Computed values

Q: What does r2SCAN+rVV10 give for the originally adsorbate-free (101) facet of anatase TiO2 after an uptake of 7.8 HCl per nm² (surface unit cell of 1.16 nm²) (remark: a rebuilt layer, which a real surface needn't reach)?
A: The mean H-O bond length (added H bonded to 1 O) is 0.978 Å.